Calculated properties

compound; symmetry; system; method; remark; result; experiment
CdNi2AuN; P4/mmm; -; PBEsol; -; "in-plane ρ_0 × λ (⊥ c) 11.95 10⁻¹⁶ Ω m²; ρ_0λ along c 12.43 10⁻¹⁶ Ω m²; Poisson's ratio (Hill) 0.398"; -
Na2LaBiTe4; P2/m; -; OFR2; -; hole conductivity effective mass (directional harmonic mean) 0.405 m0; -
ScTiW4; F-43m; at the lattice parameters of ScTiFe4; PBEsol+SOC; -; density of states within about 0.2 eV of the Fermi energy 0.502 states/eV per atom; -
Mg2STe; P3m1; (0001)-plane biaxial strain: +2.25%, cell clamped out of plane; PET-OMAD-S (machine-learned potential); -; lowest zone-center optical phonon frequency (negative if imaginary) 61.80 cm⁻¹; -
CsRb2TlCl6; R3; -; WC; -; average electron effective mass 1.12 m0; -
AlBN2; P3m1; -; PBEsol; -; calculated direct band gap 4.990 eV; -
Mn2AlPd9; P-3m1; -; MACE-MPA-0 (machine-learned potential); -; volume 15 Å³/atom; -
LiVOsPb; F-43m; -; PET-MAD-S 1.6 (machine-learned potential); -; lowest zone-center optical phonon frequency (negative if imaginary) 141.2 cm⁻¹; -
YK2BiSeS3; Pm; -; PET-OMAD-S (machine-learned potential); -; formation enthalpy -1.4 eV per atom; -
RuB2; Pmmn; +1% biaxial strain in the (100) plane, other dimensions held; MACE-MPA-0 (machine-learned potential); without LO-TO splitting; ω_max(Γ) 657 cm⁻¹; -
Pd2RhAl3; P-3m1; -; LAK; -; density of states within about 0.4 eV of the Fermi energy 0.427 states/eV per atom; -
MgGeP2O8; C2/m; -2% uniaxial strain along [001]; LDA; -; "ΔE vs. the undeformed cell 1.642 meV per atom; uniaxial tensile stress (negative in compression) -2.654 GPa"; -
hexagonal chromium disilicide; -; at a pressure of 10 GPa; evGW@r²SCAN; -; calculated bandgap 0.6 eV; CrSi2 (C40, P6222) at ambient pressure: band gap 0.35 eV (single crystal)
Ca3GeF2; Cmcm; at the lattice parameters of Ca3SnF2; PBEsol; without LO-TO splitting; ω_max(Γ) 392 cm⁻¹; -
PbSn3Te4; Cmmm; -; LDA; -; volume 31 Å³/atom; -
1T-VTe2; P-3m1; -1.5% biaxial strain in the (0001) plane; r²SCAN+D3(BJ)+SOC; -; "density of states within about 0.2 eV of the Fermi energy 0.675 states/eV per atom; highest spin moment of any atom 1.587 μ_B; maximum absolute local orbital moment 0.046 μ_B"; -
CuMnAs; P4/nmm; -; PBEsol; not the ground state; lowest zone-center optical phonon frequency (negative if imaginary) 60.93 cm⁻¹; -
K2BaMo2O8; R-3m; -1% [1-100] uniaxial strain; HSE06; -; calculated direct band gap 6.129 eV; -
InGa2AlSb4; I-4; -; r²SCAN+SOC; -; hole conductivity effective mass (directional harmonic mean) 0.070 m0; -
Ir2RhPt; I-4m2; -; PBEsol; -; "density of states within about 0.2 eV of the Fermi energy 1.052 states/eV per atom; mean carrier speed at the Fermi energy 4.736 10⁵ m/s; Hill shear modulus 190.6 GPa; VRH Young's modulus 482.2 GPa; C11 538.3 GPa; C12 244.5 GPa"; -
SnVS3Se; P3m1; -; SCAN+rVV10; -; magnetic moment 0.2 Bohr magnetons per atom; -
Mg5CdO6; P2/m; -; r2SCAN; -; "lowest zone-center optical phonon frequency (negative if imaginary) 138.7 cm⁻¹; lattice thermal conductivity at 300 K, averaged over x, y and z 9.555 W/m-K; lattice thermal conductivity (κ_xx + κ_yy + κ_zz)/3 at 300 K with one isotope per element 9.862 W/m-K"; -
WMoCo2; Cmmm; -; WC; -; calculated bandgap 0.0 eV; -
Sn2GePb5; Pm; +4.5% biaxial strain in the (001) plane; PBEsol; -; volume 39 Å³/atom; -
Ba2InO3Br; P4/nmm; -; evGW0@r²SCAN; -; calculated direct band gap 4.133 eV; -
Al5P4As; I-4m2; at a pressure of 4 GPa; PBEsol; -; volume 20 Å³/atom; -
LiCuSi4P6; Cm; -; r²SCANh; -; volume 18 Å³/atom; -
Co3PtGeSi3; R3; on the lattice of Co3NiGeSi3; r2SCAN; -; lowest zone-center optical phonon frequency (negative if imaginary) 146.1 cm⁻¹; -
Zr4TiZn; P4/mmm; -; PBEsol; without LO-TO splitting; ω_max(Γ) 226 cm⁻¹; -
Hf3Sn; Pm-3m; -; HSE06; without LO-TO splitting; ω_max(Γ) 153 cm⁻¹; -
K2NaLuF6; I4/m; -; r2SCAN; -; average electron effective mass 0.55 m0; -
Sc2CH2; P-3m1; -0.5% biaxial strain in the (0001) plane; rMS-RPBEl; -; "density of states within about 0.2 eV of the Fermi energy 0.114 states/eV per atom; ΔE vs. the undeformed cell 0.576 meV per atom; mean in-plane stress (negative in compression) -1.402 GPa"; -